DFT results

1. TiWB2 in Amm2, (110) surface, 4.4 Å film: DFT (PBEsol) vacuum work function 4.53 eV
2. Y3Ge2(101) surface in P4/mbm, No. 127, 5.5-Å-thick slab: r2SCAN meta-GGA vacuum work function 3.18 eV
3. Hf3RhPd2Al3, (10-10)-oriented film, ≈12-Å-thick layer with the outermost Pd substituted by Pt, indices in the ordered crystal's lattice basis: HSE06 hybrid DFT vacuum work function 4.11 eV
4. SrCoRuGe2(100) surface in I-4m2, No. 119, 4.1-Å-thick slab: PBEsol+SOC vacuum work function 3.77 eV
5. TaAlB(001) surface in Cmcm, No. 63, 4.6-Å-thick slab: v2-sregTM vacuum work function 4.20 eV
6. BaAu2SnSb in I-4m2, (100) surface, 7.1 Å film: HSE06 hybrid DFT vacuum work function 3.95 eV
7. MgCo4Sn6(001) surface in I-42m, No. 121, 4.7-Å-thick slab: DFT (PBEsol) vacuum work function 4.66 eV
8. Sc2Rh4Pt2B(101) surface in I4/mmm, No. 139, 4.6-Å-thick slab: r2SCAN meta-GGA vacuum work function 4.78 eV
9. LaY5Al4(110) surface in P4/mmm, No. 123, 10.0-Å-thick slab: DFT (PBEsol) vacuum work function 3.33 eV
10. Sc2Se in Pnma, (100) surface, 14.4 Å film: HSE06 hybrid DFT vacuum work function 3.43 eV
11. aluminum diboride(11-20) surface in P6/mmm, No. 191, 7.5-Å-thick slab: DFT (PBEsol) vacuum work function 4.95 eV
12. MoMnAs, (110) film, about 8 Å thick (on the ordered crystal's own axes), with Ti for the outermost Mn: DFT (PBEsol) vacuum work function 3.61 eV
13. Mg2Zn2Al, (100) film, about 13 Å thick (on the ordered crystal's own axes): DFT (PBEsol) vacuum work function 3.83 eV
14. RhPtNiGa(110) surface in F-43m, No. 216, 6.3-Å-thick slab: DFT (PBEsol) vacuum work function 5.05 eV
15. Ca2Cu3Zn(10-10) surface in P63/mmc, No. 194, 4.6-Å-thick slab: WC vacuum work function 1.63 eV
16. NiAl5 in P4/mmm, (110) surface, 5.9 Å film: HISS vacuum work function 4.56 eV
17. BaSrIn, (110)-oriented film, ≈14-Å-thick layer: r2SCAN meta-GGA vacuum work function 2.76 eV
18. HfTaS2Se2 in Cm, sheet, 1 layer: HSE06+D3(BJ) (remark: doubtful) vacuum work function 5.38 eV
19. MgMn2O8, W substituting for Mn in a sheet, 1 in 6: r2SCAN+rVV10 (remark: doubtful: the run may have ended in a false, metastable or unconverged electronic or spin state) vacuum work function 8.71 eV
20. MoIr5(010) surface in C2/m, No. 12, 7.7-Å-thick slab: HSE06 hybrid DFT vacuum work function 5.27 eV
21. TaNbGe(001) surface in Pnma, No. 62, 8.4-Å-thick slab: BEEF-vdW vacuum work function 4.49 eV
22. MgAg3, (0001)-oriented film, ~7 Å thick, outermost Ag replaced by Cu: HISS vacuum work function 3.91 eV
23. Sr2Ag(001) surface in C2/m, No. 12, 7.5-Å-thick slab: r2SCAN meta-GGA vacuum work function 2.61 eV
24. PuB12 in Fm-3m, (001) surface, 11.1 Å film: r2SCAN meta-GGA vacuum work function 5.27 eV
25. nickel bismuthide(100) surface in Cmcm, No. 63, 7.4-Å-thick slab: r2SCAN+rVV10 vacuum work function 4.27 eV
26. ScCr2Te4 in C2/m, (001) surface, 12.2 Å film: TASK vacuum work function 5.12 eV
27. MgNi2Ga, (110) film, about 8 Å thick, with In for the outermost Ga: HSE06 hybrid DFT vacuum work function 4.17 eV
28. Ga3Bi in P63/mmc, (0001) surface, 6.9 Å film: DFT (PBEsol) vacuum work function 4.18 eV
29. Pt3Cu4(11-20) surface in R3m, No. 160, 4.0-Å-thick slab: r2SCAN meta-GGA vacuum work function 4.92 eV
30. Pt8Ni in I4/mmm, (001) surface, 5.8 Å film: r2SCAN meta-GGA vacuum work function 5.60 eV
31. TaWAu(100) surface in P4/nmm, No. 129, 4.9-Å-thick slab: SCAN+rVV10 vacuum work function 4.27 eV
32. Nb4B2SnGe(11-20) surface in P-6m2, No. 187, 8.2-Å-thick slab: DFT (PBEsol) vacuum work function 3.98 eV